First-principles data

Calculations on the H_i-Ca_Hf complex in baddeleyite-type hafnia (charge 0, spin 1/2, about C1 symmetry, nucleus: O with 3 Hf at 2.10 to 2.15 Å and 1 O at 2.31 Å, 2.31 Å from the atom with the most spin) with r2SCAN on HSE06 geometries (remark: this charge is never the stable one; in a test radical the isotropic part was over 25% off the all-electron value) yield an a_iso(¹⁷O) of -66.0 MHz and a ¹⁷O anisotropic HFCC A_aniso (A∥ = A_iso + 2A_aniso) of -54.1 MHz. Calculations on the Ta_Zr-C_O complex in m-zirconium dioxide (charge 0, spin 1/2, on the O site with 4 Zr at a mean 2.21 Å, about C1 symmetry, nucleus: O with 3 Zr at 2.15 to 2.28 Å and 1 Ta at 2.21 Å, 2.54 Å from the atom with the most spin) with DD-PBE0 on HSE06 geometries (remark: this charge is never the stable one) yield an a_iso(¹⁷O) of -21.9 MHz, a ¹⁷O anisotropic HFCC A_aniso (A∥ = A_iso + 2A_aniso) of -9.43 MHz, a ¹⁷O C_Q of -1.57 MHz and a net spin within the atom's Voronoi cell of 0.058 electrons. With r2SCAN on HSE06 geometries, we obtain for the V_Al-Ga_Al complex in corundum (aluminum oxide) (charge -2, spin 1/2, about C1 symmetry, nucleus: O with 3 Al at 1.86 to 2.00 Å, with the most spin) (remark: in a test radical the isotropic part was over 25% off the all-electron value) an a_iso(¹⁷O) of -90.8 MHz and a ¹⁷O anisotropic HFCC A_aniso (A∥ = A_iso + 2A_aniso) of -109 MHz. Calculations on Pt on Mg's site in MgO [Fm-3m] (charge +1, spin 1/2, about D4h symmetry, nucleus: O with 5 Mg at 2.02 to 2.11 Å and 1 Pt at 2.26 Å, 2.26 Å from the atom with the most spin, mean of 2 alike) with PBEsol on HSE06 geometries yield an a_iso(¹⁷O) of -93.7 MHz, a ¹⁷O anisotropic HFCC A_aniso (A∥ = A_iso + 2A_aniso) of -26.8 MHz, a ¹⁷O C_Q of -3.02 MHz and a net spin within the atom's Voronoi cell of 0.169 electrons.